We ran r²SCAN on TaHfAlSr₃O₉ (P3c1) and found that its calculated bandgap is 4.16 eV. When ZnBe₃Ni₆Co₂Si₄ (F4̄3m) is calculated with r²SCAN, the calculated bandgap is 0.00 eV. We ran r²SCAN on Pd₃EuO₄ (Pm3̄n) and found that its calculated bandgap is 0.00 eV. When Cu₂Li₂Rb₂SeS₂ (I4̄m2) is calculated with HSE06, the calculated bandgap is 1.99 eV. We ran HSE06 on MoCaBa₂O₆ (I4/m) and found that its calculated bandgap is 3.55 eV. We ran r²SCAN on Ho3Sb5O12 (I-43m) (remark: 4f levels left out) and found that its calculated bandgap is 3.61 eV. We ran HSE06 on Cd₂TeI₂ (I4̄m2) and found that its calculated bandgap is 2.44 eV. We ran r²SCAN on Hf₂Sc₂GeSi₂Se (Cmcm) and found that its calculated bandgap is 0.00 eV.